DFT results

Task: estimate the r2SCAN result for a Zn atom (bonded to 4 O; 2.35 Å from the defect) at interstitial H (charge -1; as a hydroxyl; nearest metals Zn at 2.3 Å, Zn at 2.4 Å, Ga at 2.5 Å, In at 2.7 Å and In at 3.0 Å) in amorphous oxide with a metal composition of In:Ga:Zn = 1:2:1 (remark: not checked against measurements; a learned potential made the glass; metals trap two of the electrons, and in HSE06 such forms are almost never as stable as charge +1; without the cell's charged background, about 0.2 eV higher per unit of positive charge; with the core hole its sign may differ).
Answer: initial-state Zn 1s binding-energy shift (relative to its element's mean in the defect-free film) 0.07 eV and initial-state Zn 1s binding-energy shift (relative to the same atom without the defect) 0.07 eV

Q: What does rev-vdW-DF2 give for the band of the antisymmetric C-H stretch of CH3 bonded to O (the higher in wavenumber of 2 such; 2 modes per cell) at the reacting site after the step Si-H* + Si(nPr)(OMe)3 → Si-Si(nPr)(OMe)2* + MeOH on Si(100)-(2×1), with one H on each dimer atom (1.2 nm² cell) (remark: not checked against measurements; the product may have lower forms)?
A: The infrared intensity (per cell, field normal to the surface) is 2.1 km/mol.

Task: estimate the r2SCAN+rVV10 result for a stack of MoSe2, MoSe2 and WSe2 (bottom to top) in AbA BaB CbC stacking (sites lettered from the bottom, anions in capitals, strained to a common lattice) (remark: not checked against measurements).
Answer: spacing between the facing atomic planes of layers 1 and 2 (from the bottom) 3.250 Å and spacing between the facing atomic planes of layers 2 and 3 (from the bottom) 3.260 Å

Q: What does r2SCAN give for an O atom (bonded to 2 Ga and 1 Zn; 3.03 Å from the defect) at an O vacancy (charge 0; the missing O was bonded to 1 In, 1 Ga and 2 Zn; nearest metals Ga at 1.4 Å, Zn at 1.4 Å, In at 2.5 Å, Zn at 2.7 Å and Zn at 3.4 Å) in amorphous oxide with a metal composition of In:Ga:Zn = 1:3:2 (remark: such values missed their lab check; a learned potential made the glass)?
A: The quadrupole coupling C_Q of ¹⁷O is 4.57 MHz and the field-gradient asymmetry η is 0.67.

Task: estimate the r2SCAN+rVV10 result for a 3-atom Rh cluster on bare Si0.5Ge0.5(100), with buckled dimers (p(2×2)) (lowest energy found, reactions with the surface allowed) (remark: this method missed its lab check; an atom lies within the surface; may include a change of the surface itself; it reacts with the surface, and a lower structure may well be missing).
Answer: binding energy per atom against isolated adatoms (positive if bound) 0.70 eV

Q: What does ωB97M-V//PBE0-D3(BJ) give for the gas-phase reaction WCl6 + H2O → WCl5(OH) + HCl (remark: not checked against measurements)?
A: The reaction enthalpy at 298 K is -17.4 kJ/mol, the Gibbs energy of reaction at 298 K and 1 bar is -25 kJ/mol, the Gibbs energy of reaction at 500 K and 1 bar is -30 kJ/mol and the Gibbs energy of reaction at 700 K and 1 bar is -35 kJ/mol.

Q: What does r2SCAN give for H_i in amorphous InGaZnO4 generated with a cooling rate of 270 K/ps (E_F = E_CBM, μ = ½E(H2)) (remark: a learned potential made the glass; not checked against measurements)?
A: The standard deviation over samples of the formation energy at the most stable site (charge +1) is 0.13 eV and the standard deviation over samples of the formation energy at the most stable site (charge -1, counting only the hydride at -1) is 0.17 eV.

Q: What does PBEsol on r2SCAN+rVV10 geometries give for perovskite-structured SrTiO3 ((111) film, -2% epitaxial strain, P-1 structure, pseudocubic cell with a ≤ b ≤ c) (remark: this method missed its lab check)?
A: The optical permittivity along a is 6.29, the optical permittivity along b is 6.30 and the optical permittivity along c is 6.28.

Task: estimate the HSE06 result for the point defect Ga_N in wurtzite gallium nitride (space group P6_3mc, No. 186) (total magnetic moment 2 μB for q = +2 and 3 μB for q = +1) (remark: the carrier changes its orbital on the way; such barriers missed their lab check, and real ones can be far lower).
Answer: classical capture barrier from the configuration-coordinate curves (electron capture at charge +2) 0.53 eV, Marcus capture barrier (electron capture at charge +2) 0.60 eV and Marcus capture barrier (hole capture at charge +1) 0.09 eV

Q: What does transition-state theory on HSE06-D3(BJ)//r2SCAN+rVV10 give for the reaction F* + RuO4 → RuO4F* (bound by one of its O in the place of that F) on amorphous Si3N4 with 4.3 F and 4.3 NH per nm² (1.16 nm² cell, gas at 10 Pa) (remark: r2SCAN+rVV10 missed its lab check on sticking probabilities; a higher saddle may lie on the way; its edge-sharing tetrahedra may be unusually reactive; one patch of a glass that a learned potential made; the product can fall back, so it assumes a further step that takes 1 s; the slab has a lower form; with estimated vibrations)?
A: The log10 of the net rate per site in s⁻¹, ignoring competing reactions (150 °C) is -27.0, the log10 of the net rate per site in s⁻¹, ignoring competing reactions (250 °C) is -24.4, the log10 of the net rate per site in s⁻¹, ignoring competing reactions (350 °C) is -22.6 and the log10 of the net rate per site in s⁻¹, ignoring competing reactions (450 °C) is -21.3.

Task: estimate the RPBE//r2SCAN+rVV10 result for the removal of one surface atom as H2O(g) on initially bare amorphous HfO2, after adsorbing 2.5 HF per nm² (1.20 nm² cell) (remark: not checked against measurements; a rebuilt layer, which a real surface needn't reach; an upper bound; one patch of a glass that a learned potential made).
Answer: removal energy (at the easiest site found, with any ligands taken from the surface) 1.51 eV

Task: estimate the RPBE-D3//r2SCAN+rVV10 result for SiCl4 adsorbed on Ge(111), with one Cl on each top Ge atom (coverage 0.80 per nm², intact) (remark: not checked against measurements).
Answer: adsorption energy (negative if bound) -0.26 eV

Task: estimate the RPBE//rev-vdW-DF2 result for the surface reaction Ru(acac)3(ads) → Ru(acac)2(ads) + acac(ads) on Ru(0001) at an initial H coverage of 5.0 nm⁻² (1.59 nm² cell, acac: acetylacetonate) (remark: the search may have missed a lower arrangement of the layer; DFT didn't follow the whole path; the clean surface's value is doubtful).
Answer: energy of the transition state less that on the clean surface, both relative to the gas 0.27 eV

Task: estimate the rev-vdW-DF2 result for CH3CH/Rh(211) (remark: this method missed its lab check).
Answer: formation energy (against CH4(g) and H2(g)) 0.95 eV

Task: estimate the transition-state theory on HSE06-D3(BJ)//r2SCAN+rVV10 with a CCSD(T) cluster correction result for the etch step (*O)3SiF + HF(g) + MeOH(g) → (*O)2SiF2 + *OH + CH3OH(g) (HF breaking the Si-O back bond, with MeOH as the proton's relay) on (101)-oriented α-cristobalite SiO2 with 4.9 single surface silanol groups per square nanometer (simulation cell of 1.63 nm²) (remark: r2SCAN+rVV10 missed its lab check on barriers; the products lie above the transition state).
Answer: log10 of the rate constant of crossing the barrier in s⁻¹ (from the adsorbed state, 25 °C) -16.5, log10 of the rate constant of crossing the barrier in s⁻¹ (from the adsorbed state, 250 °C) -4.4 and log10 of the rate constant of crossing the barrier in s⁻¹ (from the adsorbed state, 600 °C) 2.1

Task: estimate the r2SCAN result for orthorhombic Li7Ge2 (space group Cmmm, No. 65) (DFT-r2SCAN optimised structure, c_0 < a_0 < b_0).
Answer: mean Fermi velocity 6.17 ×10⁵ m/s

Q: What does PBEsol on rescaled r2SCAN geometries give for a free-standing 1.18 nm thick (001) film of NbAs (space group I41md) (8 atomic layers, unlike faces with the top one Nb-terminated, with 8.3 Cl atoms/nm² adsorbed in an ordered layer on the top face)?
A: The density of states at the Fermi level (per atom of the conductor) is 0.503 states/(eV atom).

Q: What does r2SCAN give for a freestanding 0.77 nm (100) film of orthorhombic NiSi (nickel monosilicide) (space group Pnma, No. 62) (atomic layers: 12, termination: Si on Ni (both surfaces), as-cut outer layer spacing: 0.87 Å, adsorbate: H (ordered, top surface), coverage: 5.4 atoms/nm²) (remark: this method missed its lab check on elements' work functions)?
A: The work function (mean of the top and bottom faces) is 4.97 eV.

Task: estimate the LAK + Boltzmann transport result for fcc Rh(111) under a monolayer of hexagonal BN (100 Å² surface cell) (remark: the same calculation in r2SCAN missed its lab check).
Answer: diffuseness 1 - p of electron scattering (share of drift momentum lost, 0 if specular) 0.670 and added resistivity times thickness per surface of a thick film 3.47 μΩ cm nm

Task: estimate the r2SCAN result for an In atom (bonded to 5 O; to 4 O without the defect; 2.72 Å from the defect) at interstitial H (charge -1; as a hydroxyl; nearest metals Zn at 2.4 Å, Zn at 2.6 Å, In at 2.7 Å, In at 2.7 Å and Zn at 2.8 Å) in amorphous oxide with a metal composition of In:Ga:Zn = 2:1:3 (remark: such values missed their lab check, which had only other elements; a learned potential made the glass; it may ionize in a larger cell; metals trap two of the electrons, and in HSE06 such forms are almost never as stable as charge +1; includes a lasting rearrangement of the glass).
Answer: quadrupole coupling C_Q of ¹¹⁵In -269 MHz and field-gradient asymmetry η 0.88

Q: What does optB88-vdW//rev-vdW-DF2 give for the dissociation of cyclo[CH(SiCl3)CHCHCHCH]* into cyclo[CH(SiCl2)CHCHCHCH]* and Cl* on the Si-terminated IrSi(011) surface (axes b < a < c) (remark: the same calculation in rev-vdW-DF2 missed its lab check; the barrier may be too low, as DFT didn't follow the whole path)?
A: The activation barrier from the adsorbed reactant is 1.49 eV and the energy of the transition state relative to the gas-phase reactant is -0.24 eV.

Q: What does RPBE give for Ni3Sb (space group Pmmn) (with the a axis shorter than b) (remark: not checked against measurements)?
A: The electron-phonon coupling constant λ is 0.226, the transport electron-phonon coupling constant λ_tr (along a) is 0.265, the transport electron-phonon coupling constant λ_tr (along b) is 0.247, the transport electron-phonon coupling constant λ_tr (along c) is 0.259 and the logarithmic average phonon energy ω_log is 14.8 meV.

Q: What does PBE0-D3(BJ)/SMD//B3LYP-D4 with no outer waters give for the aqueous conversion of [Cu(HSO4)(H2O)3] (distorted seesaw, singlet, ligand bound by 1 sulfuryl O, protonated at sulfuryl O) to [Cu(HSO4)(H2O)2] (T-shaped, singlet, ligand bound by 1 sulfuryl O, protonated at sulfuryl O) (balanced by liquid water; ligand, in any protonation state: sulfate) (remark: not checked against measurements)?
A: The standard Gibbs energy change at 25 °C is -1.7 kJ/mol.

Q: What does RPBE//r2SCAN+rVV10 give for the reaction O(surface) + Br2(g) → 2 Br(surface) + 1/2 O2(g) on TiO2(110) (rutile, initially clean) following 1:2 O-to-Br exchange of 5.2 O/nm² (surface area of 1.15 nm² per cell) (remark: not checked against measurements; a rebuilt layer, which a real surface needn't reach; sensitive to the slab's thickness)?
A: The mean reaction energy (from zero up to this coverage) is 1.39 eV.

Task: estimate the PBEsol result for Cu_6 on clean Ta-terminated θ-TaN(0001) (most stable of the structures adsorbed flat).
Answer: shortest Cu-Cu distance within the cluster 2.58 Å, shortest distance to a surface Ta atom 2.44 Å, net Bader charge on the cluster -2.22 e, net Hirshfeld spin moment on the cluster 0.0 μB and adhesion energy against the free cluster frozen in this shape (positive if bound) 15.20 eV

Task: estimate the HSE06 on r2SCAN geometries result for an O atom (bonded to 2 In and 1 Ga; 1.72 Å from the defect) at interstitial H (charge -1; as a hydroxyl; nearest metals Zn at 2.4 Å, In at 2.5 Å, In at 2.6 Å, In at 2.9 Å and In at 3.1 Å) in amorphous oxide with a metal composition of In:Ga:Zn = 5:1:3 (remark: such values missed their lab check; a learned potential made the glass; it may ionize in a larger cell; metals trap two of the electrons, and in HSE06 such forms are almost never as stable as charge +1; includes a lasting rearrangement of the glass).
Answer: quadrupole coupling C_Q of ¹⁷O 3.82 MHz

Experimentally, Ti2Ag (I4/mmm) has a = 2.95 Å (MoSi2 type (C11b)).
Task: estimate the r2SCAN result for Ti2Ag (space group I4/mmm).
Answer: lattice constant a 2.932 Å and lattice constant c 11.922 Å

Q: What does PBE0-D3(BJ)/SMD//B3LYP-D4 with no outer waters give for the aqueous conversion of [HfCl3(OH)(H2O)2] (octahedral, singlet) to [HfCl3(OH)(H2O)3] (pentagonal bipyramidal, singlet) (equation balanced using liquid H2O) (remark: not checked against measurements)?
A: The standard Gibbs energy change at 25 °C is 19.3 kJ/mol.

Q: What does LAK + Landauer transport give for the Σ9 (114)[1-10] symmetric tilt grain boundary in bcc Mo (remark: the same calculation in r2SCAN missed its lab check)?
A: The specific resistance is 0.956 fΩ m², the mean electron reflection probability is 53.1 % and the Landauer conductance per area is 0.5557 ×10¹⁵ S/m².

Task: estimate the r2SCAN-D4//ωB97X-D3(BJ) result for the gas-phase reaction SiH2Cl2 + HCOOH → SiH2ClOCHO + HCl.
Answer: reaction enthalpy at 298 K 6.9 kJ/mol

Q: What does r2SCAN-D4//ωB97X-D3(BJ) give for the formation of the Si(NCO)2⁺/NCO⁻ ion pair in electron collisions with free Si(NCO)3 molecules (remark: not checked against measurements)?
A: The thermochemical threshold energy at 0 K is 8.96 eV.

Q: What does B3LYP-D4/C-PCM give for the 1st intermediate of aq. Si-O cleavage by NH3 (Si(OSiH3)F2-OSiH3, cluster model for SiO2) (3 further explicit waters, etchant at 1 mol/L, associative path; at this point: adduct)?
A: The Si-O distance (bond to the leaving group) is 1.644 Å, the Si-N distance (new bond) is 1.918 Å and the angle between the new bond and the bond to the leaving group is 91 degrees.